We ran HSE06 on GeRuZr2 (P21/m) (remark: without LO-TO splitting) and found that its highest-frequency Γ mode without LO–TO splitting is 241 cm-1. When AlNbO6Sn2 (Pmm2) is calculated with MACE-MPA-0 (machine-learned potential) (remark: without LO-TO splitting), the highest-frequency Γ mode without LO–TO splitting is 784 cm-1. When BN3Sc2 (C2/m) is calculated with PBEsol (remark: without LO-TO splitting), the highest-frequency Γ mode without LO–TO splitting is 1018 cm-1. We ran r2SCAN on P4Sn3 (P-43m) (remark: without LO-TO splitting) and found that its highest-frequency Γ mode without LO–TO splitting is 320 cm-1. We ran r²SCAN+D3(BJ) on Sn2O3 (tin sesquioxide) (C2/m) (-2% biaxial strain in the (001) plane) (remark: without LO-TO splitting) and found that its highest-frequency Γ mode without LO–TO splitting is 693 cm-1. When 1T-silicon ditelluride is calculated with optB88-vdW (remark: without LO-TO splitting), the highest-frequency Γ mode without LO–TO splitting is 291 cm-1. We ran MACE-MPA-0 (machine-learned potential) on CsPSn (R3m) (remark: without LO-TO splitting) and found that its highest-frequency Γ mode without LO–TO splitting is 260 cm-1. We ran PBEsol on Cd2Hg4SOTe4 (C2) (remark: without LO-TO splitting) and found that its highest-frequency Γ mode without LO–TO splitting is 385 cm-1. When BeMg3N2O (P4/mmm) is calculated with PBEsol (remark: without LO-TO splitting), the highest-frequency Γ mode without LO–TO splitting is 1282 cm-1. When Cu3V (Pm-3m) is calculated with HSE06 (remark: without LO-TO splitting), the highest-frequency Γ mode without LO–TO splitting is 246 cm-1. We ran MACE-MPA-0 (machine-learned potential) on AlHf2N MAX phase (remark: without LO-TO splitting) and found that its highest-frequency Γ mode without LO–TO splitting is 388 cm-1. We ran PBEsol on H4Na4PdPt (Cmmm) (remark: without LO-TO splitting) and found that its highest-frequency Γ mode without LO–TO splitting is 2000 cm-1.